{"compound": "Ge₃S₂SeTe₃", "space_group": "#146", "method": "rVV10", "calculated band gap [eV]": 0.00}
{"compound": "1T-SiTe₂", "space_group": "#164", "system": "+2.4% (0001) biaxial strain, out-of-plane dimension fixed", "method": "r2SCAN meta-GGA", "calculated band gap [eV]": 0.00}
{"compound": "Re₂CoSn₃", "space_group": "#65", "system": "constrained to the Mn₂CoSn₃ lattice", "method": "WC", "calculated band gap [eV]": 0.00}
{"compound": "HfNbSe₂Te₂", "space_group": "#164", "system": "constrained to the HfTiSe₂Te₂ lattice", "method": "DFT-LDA", "calculated band gap [eV]": 0.00}
{"compound": "LiFeCl6", "space_group": "P-1", "method": "HSE06 hybrid DFT", "calculated band gap [eV]": 0.81}
{"compound": "ordered Hf₀.₅Zr₀.₅S₂", "space_group": "#10", "system": "(001) in-plane biaxial strain of -0.8%", "method": "HSE06+D3(BJ)", "calculated band gap [eV]": 1.63}
{"compound": "ordered PbSi₀.₂₅Ge₀.₇₅", "space_group": "#156", "system": "(10-10) in-plane biaxial strain of -0.75%", "method": "r2SCAN meta-GGA", "calculated band gap [eV]": 0.00}
{"compound": "ZrGa₂", "space_group": "#191", "method": "N12-SX", "calculated band gap [eV]": 0.00}
{"compound": "Ta₂O₅", "space_group": "#59", "system": "under uniaxial strain of -1.5% in the [010] direction", "method": "GW (G0W0@r2SCAN)", "calculated band gap [eV]": 3.96, "expt.": "unstrained Ta2O5 (phase not stated): band gap 4.2 eV (300 K)"}
{"compound": "ordered CdS₀.₅Te₀.₅", "space_group": "#160", "method": "DSH", "calculated band gap [eV]": 1.19}
{"compound": "Ru₄RhAl₅", "space_group": "#83", "method": "r2SCAN meta-GGA", "calculated band gap [eV]": 0.00}
{"compound": "Cs2RbRhF6", "space_group": "R-3", "system": "+0.75% shear strain between [11-20] and [0001]", "method": "DD-r2SCANH", "calculated band gap [eV]": 8.07}